DFT results

With RPBE, we obtain for diffusion of the pair of substitutional Si and a vacancy on Ti sites along the Σ5 (210)[001] symmetric tilt grain boundary in rock-salt TiN (remark: not checked against measurements; not relaxed in its magnetic state) an energy change on moving the defect from bulk TiN to the boundary (negative if energetically favourable) of -1.10 eV.